Simulation summary

Au2 Bi2 Sn1 (P21/m) by DFT-r2SCAN → shortest interatomic contact 2.686 Å
Cr1 V3 W1 (C2/m) by DFT-r2SCAN → shortest interatomic contact 2.534 Å